Within r2SCAN+rVV10, SiCl2 on the bare iridium (111) surface (non-dissociative adsorption, θ = 0.98 nm⁻²) (remark: a lower site may have been missed; at best metastable, as a reacted form is lower in r2SCAN+rVV10) is found to have a net Bader charge of the adsorbate of 0.90 e and a work function change upon adsorption of -0.14 eV.
Within r2SCAN+rVV10, HfBr4 adsorbed on the α-cristobalite SiO2 (101) surface with 2.4 OSiMe3 nm⁻² and 2.4 OH nm⁻² (non-dissociative adsorption, θ = 0.61 nm⁻²) (remark: distant slab atoms move, so it may depend on the cell's size; one of several forms of this termination) is found to have a net Bader charge of the adsorbate of 0.03 e and a vacuum level shift upon adsorption of 0.50 eV.